Computed values

According to r2SCAN+rVV10//rev-vdW-DF2, the bond scission of adsorbed Ru(CH₃) that gives Ru(CH₂)* and H* on ruthenium (0001) (remark: this method puts whole depositions too far uphill) has a ΔE_rxn (species adsorbed separately) of -0.16 eV. According to transition-state theory on HSE06-D3(BJ)//r2SCAN+rVV10, MoO2Cl2 adsorbed on a full inhibitor layer of benzotriazole (bound by benzotriazole + OH* → C6H4N3* + H2O; 2.1 per nm²), less one molecule per cell, on amorphous SiO₂ film surface with an areal OH density of 4.1/nm² (lateral cell area 1.45 nm², under 10 Pa of gas) (remark: not checked against measurements; a better pose may have been missed; one patch of a glass that a learned potential made; the reference layer relaxed to a lower form; the slab has a lower form; with estimated vibrations) has a lg θ_eq for molecular adsorption at 400 °C, with no reactions considered of -7.1. According to r2SCAN, an In atom (neighbours O at 2.05, 2.05, 2.08 and 2.10 Å; nearest metal Zn at 3.06 Å; 2.52 Å from the defect) at an O vacancy (charge +1; the missing O was bonded to 4 In; nearest metals In at 1.9 Å, In at 2.0 Å, In at 2.5 Å, Zn at 2.9 Å and In at 3.0 Å) in amorphous oxide of In and Zn in the atomic ratio 1:2 (remark: not checked against measurements; a learned potential made the glass; it may ionize in a larger cell; this method's Ga and In couplings were 30 to 70% too small in two measured radicals; the isotropic part lacks core polarization; this form is never the stable one in HSE06) has an isotropic hyperfine parameter a for In-115 of 40.0 MHz, a principal value of A(¹¹⁵In) with the smallest magnitude of 37.7 MHz, a principal value of A(¹¹⁵In) with the second-largest magnitude of 38.3 MHz and a largest-magnitude principal value of the ¹¹⁵In hyperfine tensor of 43.9 MHz. According to harmonic transition-state theory on r2SCAN+rVV10//rev-vdW-DF2, CHC* → C2* + H* on Ni/Si-terminated NiSi(111) (remark: the same calculation in rev-vdW-DF2 missed its lab check on barriers; the surface itself rearranges) has a log10 of the forward rate coefficient in s⁻¹ at 200 °C of 5.1, a log10 of the forward rate coefficient in s⁻¹ at 300 °C of 6.6, a log10 of the forward rate coefficient in s⁻¹ at 400 °C of 7.7 and a 300 °C reverse rate constant per site at unit coverages, log10(k/s⁻¹) of 4.4.